First-principles data

Task: estimate the Boltzmann equation in the hybrid HSE06 result for CdGaSbTe (#160).
Answer: coherence (tunnelling) conductivity normalised to total κ_L at 300 K (HSE06 + BTE) 0.42 %, ratio of κ_L along the most conductive direction to that along the least conductive at 300 K (Boltzmann transport, HSE06) 1.30, lattice contribution to the thermal conductivity at 300 K, minimized over direction (Boltzmann equation, HSE06 hybrid functional) 6.79 W m⁻¹ K⁻¹, average phonon linewidth-to-frequency ratio at 300 K from the Boltzmann transport equation with HSE06 0.97 % and HSE06 lattice thermal conductivity κ_lat at 300 K, averaged over x, y and z 8.16 W m⁻¹ K⁻¹

Q: What does Boltzmann equation in the hybrid HSE06 give for ilmenite ZnSnO3?
A: The coherence (tunnelling) conductivity normalised to total κ_L at 300 K (HSE06 + BTE) is 5.88 %, the ratio of κ_L along the most conductive direction to that along the least conductive at 300 K (Boltzmann transport, HSE06) is 1.45, the lattice contribution to the thermal conductivity at 300 K, minimized over direction (Boltzmann equation, HSE06 hybrid functional) is 4.75 W m⁻¹ K⁻¹, the mean relative phonon linewidth at 300 K (HSE06) is 2.4 % and the HSE06 lattice thermal conductivity κ_lat at 300 K, averaged over x, y and z is 6.17 W m⁻¹ K⁻¹.

Q: What does Boltzmann equation in the hybrid HSE06 give for BaLu2O4 (#63)?
A: The coherence (tunnelling) conductivity normalised to total κ_L at 300 K (HSE06 + BTE) is 5.03 %, the ratio of κ_L along the most conductive direction to that along the least conductive at 300 K (Boltzmann transport, HSE06) is 1.65, the lattice contribution to the thermal conductivity at 300 K, minimized over direction (Boltzmann equation, HSE06 hybrid functional) is 5.62 W m⁻¹ K⁻¹, the mean relative phonon linewidth at 300 K (HSE06) is 2.5 % and the orientationally averaged κ_ph at T = 300 K from the BTE with HSE06 force constants is 6.95 W m⁻¹ K⁻¹.

Q: What does Boltzmann equation in the hybrid HSE06 give for Sr2ScSbO6 (P21/c)?
A: The coherence (tunnelling) conductivity normalised to total κ_L at 300 K (HSE06 + BTE) is 13.69 %, the ratio of the largest to the smallest principal lattice thermal conductivity at 300 K calculated with the HSE06 hybrid functional is 1.09, the smallest principal value of the lattice thermal conductivity tensor at 300 K (HSE06) is 3.51 W m⁻¹ K⁻¹, the mean relative phonon linewidth at 300 K (HSE06) is 2.5 % and the orientationally averaged κ_ph at T = 300 K from the BTE with HSE06 force constants is 3.63 W m⁻¹ K⁻¹.

Task: estimate the Boltzmann equation in the hybrid HSE06 result for Li2Mg3Si2 (#160).
Answer: coherence (tunnelling) conductivity normalised to total κ_L at 300 K (HSE06 + BTE) 14.17 %, ratio of κ_L along the most conductive direction to that along the least conductive at 300 K (Boltzmann transport, HSE06) 1.09, lattice contribution to the thermal conductivity at 300 K, minimized over direction (Boltzmann equation, HSE06 hybrid functional) 3.12 W m⁻¹ K⁻¹, average phonon linewidth-to-frequency ratio at 300 K from the Boltzmann transport equation with HSE06 3.31 % and HSE06 lattice thermal conductivity κ_lat at 300 K, averaged over x, y and z 3.2 W m⁻¹ K⁻¹

Task: estimate the Boltzmann equation in the hybrid HSE06 result for half-Heusler ScPtSb.
Answer: coherence (tunnelling) conductivity normalised to total κ_L at 300 K (HSE06 + BTE) 0.50 %, ratio of κ_L along the most conductive direction to that along the least conductive at 300 K (Boltzmann transport, HSE06) 1.00, lattice contribution to the thermal conductivity at 300 K, minimized over direction (Boltzmann equation, HSE06 hybrid functional) 13.94 W m⁻¹ K⁻¹, mean relative phonon linewidth at 300 K (HSE06) 0.5 % and orientationally averaged κ_ph at T = 300 K from the BTE with HSE06 force constants 13.94 W m⁻¹ K⁻¹

Q: What does Boltzmann equation in the hybrid HSE06 give for YZnAsO (#129)?
A: The coherence (tunnelling) conductivity normalised to total κ_L at 300 K (HSE06 + BTE) is 3.02 %, the ratio of κ_L along the most conductive direction to that along the least conductive at 300 K (Boltzmann transport, HSE06) is 2.26, the lattice contribution to the thermal conductivity at 300 K, minimized over direction (Boltzmann equation, HSE06 hybrid functional) is 2.90 W m⁻¹ K⁻¹, the average phonon linewidth-to-frequency ratio at 300 K from the Boltzmann transport equation with HSE06 is 2.31 % and the HSE06 lattice thermal conductivity κ_lat at 300 K, averaged over x, y and z is 5.3 W m⁻¹ K⁻¹.

Q: What does Boltzmann equation in the hybrid HSE06 give for AgZn2InS4 (I-42m)?
A: The coherence (tunnelling) conductivity normalised to total κ_L at 300 K (HSE06 + BTE) is 1.94 %, the ratio of κ_L along the most conductive direction to that along the least conductive at 300 K (Boltzmann transport, HSE06) is 1.05, the lattice contribution to the thermal conductivity at 300 K, minimized over direction (Boltzmann equation, HSE06 hybrid functional) is 4.79 W m⁻¹ K⁻¹, the average phonon linewidth-to-frequency ratio at 300 K from the Boltzmann transport equation with HSE06 is 1.45 %, the orientationally averaged κ_ph at T = 300 K from the BTE with HSE06 force constants is 4.95 W m⁻¹ K⁻¹ and the HSE06 mean lattice thermal conductivity κ_lat at 300 K including boundary scattering in 20 nm grains is 1.43 W m⁻¹ K⁻¹.

Q: What does Boltzmann equation in the hybrid HSE06 give for HfGeO4 (#88)?
A: The coherence (tunnelling) conductivity normalised to total κ_L at 300 K (HSE06 + BTE) is 3.01 %, the ratio of κ_L along the most conductive direction to that along the least conductive at 300 K (Boltzmann transport, HSE06) is 1.43, the lattice contribution to the thermal conductivity at 300 K, minimized over direction (Boltzmann equation, HSE06 hybrid functional) is 9.59 W m⁻¹ K⁻¹, the mean relative phonon linewidth at 300 K (HSE06) is 1.1 % and the orientationally averaged κ_ph at T = 300 K from the BTE with HSE06 force constants is 12.36 W m⁻¹ K⁻¹.

Q: What does Boltzmann equation in the hybrid HSE06 give for Li4Ni3Fe(PO4)4 (#6)?
A: The coherence (tunnelling) conductivity normalised to total κ_L at 300 K (HSE06 + BTE) is 15.13 % and the average phonon linewidth-to-frequency ratio at 300 K from the Boltzmann transport equation with HSE06 is 4.31 %.

Task: estimate the Boltzmann equation in the hybrid HSE06 result for ZrNF (#14).
Answer: coherence (tunnelling) conductivity normalised to total κ_L at 300 K (HSE06 + BTE) 9.27 %, ratio of κ_L along the most conductive direction to that along the least conductive at 300 K (Boltzmann transport, HSE06) 2.22, lattice contribution to the thermal conductivity at 300 K, minimized over direction (Boltzmann equation, HSE06 hybrid functional) 3.63 W m⁻¹ K⁻¹, average phonon linewidth-to-frequency ratio at 300 K from the Boltzmann transport equation with HSE06 2.60 % and HSE06 lattice thermal conductivity κ_lat at 300 K, averaged over x, y and z 6.08 W m⁻¹ K⁻¹

Task: estimate the Boltzmann equation in the hybrid HSE06 result for MnNb2O6 (#60).
Answer: coherence (tunnelling) conductivity normalised to total κ_L at 300 K (HSE06 + BTE) 14.00 % and average phonon linewidth-to-frequency ratio at 300 K from the Boltzmann transport equation with HSE06 2.20 %

Task: estimate the Boltzmann equation in the hybrid HSE06 result for Cd(VO)2(PO4)2 (#43).
Answer: coherence (tunnelling) conductivity normalised to total κ_L at 300 K (HSE06 + BTE) 46.89 % and average phonon linewidth-to-frequency ratio at 300 K from the Boltzmann transport equation with HSE06 5.52 %

Task: estimate the Boltzmann equation in the hybrid HSE06 result for Ga2AlP3 (I-4m2).
Answer: coherence (tunnelling) conductivity normalised to total κ_L at 300 K (HSE06 + BTE) 0.15 %, ratio of κ_L along the most conductive direction to that along the least conductive at 300 K (Boltzmann transport, HSE06) 1.37, lattice contribution to the thermal conductivity at 300 K, minimized over direction (Boltzmann equation, HSE06 hybrid functional) 40.60 W m⁻¹ K⁻¹, average phonon linewidth-to-frequency ratio at 300 K from the Boltzmann transport equation with HSE06 0.48 % and HSE06 lattice thermal conductivity κ_lat at 300 K, averaged over x, y and z 50.7 W m⁻¹ K⁻¹

Q: What does Boltzmann equation in the hybrid HSE06 give for Cu3ZnV4O14 (P1)?
A: The coherence (tunnelling) conductivity normalised to total κ_L at 300 K (HSE06 + BTE) is 33.02 % and the average phonon linewidth-to-frequency ratio at 300 K from the Boltzmann transport equation with HSE06 is 4.06 %.

Task: estimate the Boltzmann equation in the hybrid HSE06 result for SnV3O9 (Cc).
Answer: coherence (tunnelling) conductivity normalised to total κ_L at 300 K (HSE06 + BTE) 54.16 % and average phonon linewidth-to-frequency ratio at 300 K from the Boltzmann transport equation with HSE06 6.63 %

Task: estimate the Boltzmann equation in the hybrid HSE06 result for Ti3GeO8 (C222).
Answer: coherence (tunnelling) conductivity normalised to total κ_L at 300 K (HSE06 + BTE) 6.67 %, ratio of κ_L along the most conductive direction to that along the least conductive at 300 K (Boltzmann transport, HSE06) 1.41, lattice contribution to the thermal conductivity at 300 K, minimized over direction (Boltzmann equation, HSE06 hybrid functional) 9.38 W m⁻¹ K⁻¹, average phonon linewidth-to-frequency ratio at 300 K from the Boltzmann transport equation with HSE06 2.51 %, orientationally averaged κ_ph at T = 300 K from the BTE with HSE06 force constants 11.92 W m⁻¹ K⁻¹ and HSE06 mean lattice thermal conductivity κ_lat at 300 K including boundary scattering in 20 nm grains 5.2 W m⁻¹ K⁻¹

Task: estimate the Boltzmann equation in the hybrid HSE06 result for Ho2O2Se (P-3m1).
Answer: coherence (tunnelling) conductivity normalised to total κ_L at 300 K (HSE06 + BTE) 0.70 %, ratio of κ_L along the most conductive direction to that along the least conductive at 300 K (Boltzmann transport, HSE06) 1.68, lattice contribution to the thermal conductivity at 300 K, minimized over direction (Boltzmann equation, HSE06 hybrid functional) 9.93 W m⁻¹ K⁻¹, average phonon linewidth-to-frequency ratio at 300 K from the Boltzmann transport equation with HSE06 1.06 % and HSE06 lattice thermal conductivity κ_lat at 300 K, averaged over x, y and z 14.4 W m⁻¹ K⁻¹

Task: estimate the Boltzmann equation in the hybrid HSE06 result for Mg2ZnN2 (I4/mmm).
Answer: coherence (tunnelling) conductivity normalised to total κ_L at 300 K (HSE06 + BTE) 1.72 %, ratio of κ_L along the most conductive direction to that along the least conductive at 300 K (Boltzmann transport, HSE06) 1.25, lattice contribution to the thermal conductivity at 300 K, minimized over direction (Boltzmann equation, HSE06 hybrid functional) 15.20 W m⁻¹ K⁻¹, average phonon linewidth-to-frequency ratio at 300 K from the Boltzmann transport equation with HSE06 1.68 % and HSE06 lattice thermal conductivity κ_lat at 300 K, averaged over x, y and z 16.5 W m⁻¹ K⁻¹

Q: What does Boltzmann equation in the hybrid HSE06 give for NbO(AsO4) (#85)?
A: The coherence (tunnelling) conductivity normalised to total κ_L at 300 K (HSE06 + BTE) is 3.66 %, the ratio of κ_L along the most conductive direction to that along the least conductive at 300 K (Boltzmann transport, HSE06) is 2.20, the smallest principal value of the lattice thermal conductivity tensor at 300 K (HSE06) is 4.45 W m⁻¹ K⁻¹, the average phonon linewidth-to-frequency ratio at 300 K from the Boltzmann transport equation with HSE06 is 1.51 % and the orientationally averaged κ_ph at T = 300 K from the BTE with HSE06 force constants is 8.02 W m⁻¹ K⁻¹.

As measured, Al0.5Ga0.5As (alloy, F-43m) has a thermal conductivity of 11 W/(m K) (alloy).
Task: estimate the Boltzmann equation in the hybrid HSE06 result for CuAu-ordered GaAlAs2 (P-4m2).
Answer: coherence (tunnelling) conductivity normalised to total κ_L at 300 K (HSE06 + BTE) 0.07 %, ratio of κ_L along the most conductive direction to that along the least conductive at 300 K (Boltzmann transport, HSE06) 1.14, lattice contribution to the thermal conductivity at 300 K, minimized over direction (Boltzmann equation, HSE06 hybrid functional) 39.22 W m⁻¹ K⁻¹, average phonon linewidth-to-frequency ratio at 300 K from the Boltzmann transport equation with HSE06 0.33 %, orientationally averaged κ_ph at T = 300 K from the BTE with HSE06 force constants 42.97 W m⁻¹ K⁻¹ and HSE06 mean lattice thermal conductivity κ_lat at 300 K including boundary scattering in 20 nm grains 6.24 W m⁻¹ K⁻¹

Task: estimate the Boltzmann equation in the hybrid HSE06 result for CuMg2InS4 (I-42m).
Answer: coherence (tunnelling) conductivity normalised to total κ_L at 300 K (HSE06 + BTE) 2.68 %, ratio of κ_L along the most conductive direction to that along the least conductive at 300 K (Boltzmann transport, HSE06) 1.23, lattice contribution to the thermal conductivity at 300 K, minimized over direction (Boltzmann equation, HSE06 hybrid functional) 6.57 W m⁻¹ K⁻¹, average phonon linewidth-to-frequency ratio at 300 K from the Boltzmann transport equation with HSE06 2.49 % and HSE06 lattice thermal conductivity κ_lat at 300 K, averaged over x, y and z 7.59 W m⁻¹ K⁻¹

Q: What does Boltzmann equation in the hybrid HSE06 give for RbCuZrTe3 (#11)?
A: The coherence (tunnelling) conductivity normalised to total κ_L at 300 K (HSE06 + BTE) is 16.47 %, the ratio of κ_L along the most conductive direction to that along the least conductive at 300 K (Boltzmann transport, HSE06) is 4.12, the lattice contribution to the thermal conductivity at 300 K, minimized over direction (Boltzmann equation, HSE06 hybrid functional) is 0.34 W m⁻¹ K⁻¹, the average phonon linewidth-to-frequency ratio at 300 K from the Boltzmann transport equation with HSE06 is 3.93 % and the HSE06 lattice thermal conductivity κ_lat at 300 K, averaged over x, y and z is 0.80 W m⁻¹ K⁻¹.

Task: estimate the Boltzmann equation in the hybrid HSE06 result for CaY2Te4 (P2/m).
Answer: coherence (tunnelling) conductivity normalised to total κ_L at 300 K (HSE06 + BTE) 3.12 %, ratio of κ_L along the most conductive direction to that along the least conductive at 300 K (Boltzmann transport, HSE06) 2.15, lattice contribution to the thermal conductivity at 300 K, minimized over direction (Boltzmann equation, HSE06 hybrid functional) 1.83 W m⁻¹ K⁻¹, average phonon linewidth-to-frequency ratio at 300 K from the Boltzmann transport equation with HSE06 1.38 % and HSE06 lattice thermal conductivity κ_lat at 300 K, averaged over x, y and z 3.1 W m⁻¹ K⁻¹